Crystal & Functional & Remark & Activation energy in the easiest direction minus the bulk's [eV] \\
\hline
Au self-diffusion along the Σ9 (114)[1-10] symmetric tilt grain boundary in fcc Au & r2SCAN & this method missed its lab check; may depend on the cell's width & -0.34 \\